Ag5AuGe2 [Amm2, orthorhombic]
functional: PET-MAD-S 1.6 (machine-learned potential)
E_f: 0.13 eV atom⁻¹

Ca2Hg2Zn3S7 [Cm]
functional: MACE-MPA-0 (machine-learned potential)
E_f: -0.89 eV atom⁻¹